DFT results

## C22H12S2 (space group P1)
LDA results
effective mass of electrons: 1.85 m₀

## As4Ga5InP2 (space group Pm)
r2SCAN results
effective mass of electrons: 0.07 m₀

## AlH6LiTl2 (space group Fm-3m)
TASK results
effective mass of electrons: 0.29 m₀

## CFN (space group Imm2)
LDA results
effective mass of electrons: 0.83 m₀

## Bi4MgO8 (space group P-1)
LDA results
effective mass of electrons: 0.63 m₀

## AsCsIn (space group C2/m)
HSE06 results
effective mass of electrons: 0.35 m₀

## C18H12F4 (space group P-1), uniaxial [010] strain of +1%
r2SCAN+D3(BJ) results
remark: doubtful
effective mass of electrons: 1.78 m₀

## BaNbO6ScSr (space group R3)
r2SCAN results
remark: doubtful
effective mass of electrons: 0.71 m₀

## Sr2ZrSnO6 (space group Pmm2)
HSE06 results
effective mass of electrons: 0.36 m₀

## PtS6SnTi (space group Cm)
rev-vdW-DF2 results
remark: doubtful
effective mass of electrons: 0.72 m₀

## C4Cl6 (space group R-3m), at 4.5 GPa
LDA results
remark: doubtful
effective mass of electrons: 1.07 m₀

## Cd2CuGaS4 (space group I-42m), uniaxial [001] strain of -1.5%
r2SCAN results
effective mass of electrons: 0.15 m₀